Computed values

Crystal & Space group & Case & Functional & Work function [eV] \\
\hline
ScAu2In & Fm-3m & (211) surface & r²SCAN & 4.05 \\
(121) Fe1 Pt4 surface & I4/m, No. 87 & - & r²SCAN & 5.43 \\
Nb5Te4 & I4/m & (110) surface & r²SCAN & 3.85 \\
(201) Hf2 N3 Sc2 surface & C2/m, No. 12 & - & r²SCAN & 2.88 \\